DFT results

Compound & Symmetry & System & Method & Result \\
\hline
calcium lanthanum niobium oxide Ca$_2$LaNbO$_6$ & C2/m & at the lattice parameters of Sr$_2$LaNbO$_6$ & GW (G₀W₀@r²SCAN) & computed E$_g$ 4.58 eV \\
Pt-Li-Ag compound Pt$_9$LiAg$_2$ & P$\bar{3}$m1 & - & vdW-DF-C09 & computed E$_g$ 0.00 eV \\
LaPdIn2Si & I4mm & - & SCAN & computed E$_g$ 0.00 eV \\
V-Cr-Mo compound V$_2$CrMo & P4/mmm & at the lattice parameters of V$_2$CrMn & DFT (r2SCAN) & net magnetization 0.00 Bohr magnetons per atom \\